β-Si3N4(0001) (NH2: 6.0 nm⁻², NH: 6.0 nm⁻²), band of the antisymmetric N-H stretch of weakly hydrogen-bonded NH2 bonded to Si (one mode per cell) at the reacting site after the step N-H* + SiMe3Cl → N-SiMe3* + HCl, 1.5 nm² cell | DFT (PBEsol) (remark: not checked against measurements; the product may have lower forms; rough, from few k-points) | IR band intensity per simulation cell (sum over both field directions parallel to the surface): 140 km/mol